r2SCAN run on Ti₃Re₂₃Si₃ (Cm, no. 8) (remark: with spin-orbit coupling) finished: E_compound − E_competing phases = 41 meV atom⁻¹
r2SCAN run on Mn₅O₄ (Cm, no. 8) finished: highest magnetic moment on any atom = 4.05 μ_B, μ0M = 0.56 T, FM stabilisation energy against the most favourable competing order = -107 meV per magnetic atom